With r²SCAN, we obtain for a sheet of Ga2TeSe (remark: doubtful) an electron affinity of 3.67 eV. Calculations on a sheet of W2Se3Te (+3% uniaxial strain in its plane, at right angles to a shortest lattice vector, other dimensions held) with HSE06@PBE (remark: doubtful) yield an electron affinity of 3.46 eV. With GGA-PBE, we obtain for a sheet of SbScSe2Te (remark: doubtful) an electron affinity of 4.14 eV. With GGA-PBEsol, we obtain for a sheet of GeSnSe4 (on the lattice of HfSnSe4) an electron affinity of 5.70 eV. With PBEsol+D3, we obtain for a sheet of In2Te3 (on the lattice of Sb2Te3) an electron affinity of 4.20 eV. With GGA-PBEsol, we obtain for a sheet of MoSSe (biaxial strain ε_∥ = -1%) (remark: doubtful) an electron affinity of 3.71 eV. With GGA-PBE, we obtain for a sheet of GeSb2S4 (remark: doubtful) an electron affinity of 5.99 eV. With GGA-PBEsol, we obtain for a sheet of BiSbTe3 (biaxial strain ε_∥ = +1.5%) an electron affinity of 4.63 eV.